Computed values

Crystal & Symmetry & System & Theory & Result \\
\hline
NiCoMo$_{2}$Si$_{8}$ & P2/m & at 12 GPa & PBE & N(E) within ~0.4 eV of E$_{F}$ 0.304 states/eV per atom \\
ordered Sc$_{0.5}$In$_{0.5}$N & R$\bar{3}$m & - & MACE-MPA-0 (machine-learned potential) & incompressibility 158 GPa \\
neodymium oxyselenide & P$\bar{3}$m1 & -1% biaxial strain in the (0001) plane & r2SCAN & magnetic moment 1.2 μB per atom \\
TiPbSr$_{2}$O$_{6}$ & P4/mmm & - & HSE06 & calculated E$_{g}$ 1.4 eV \\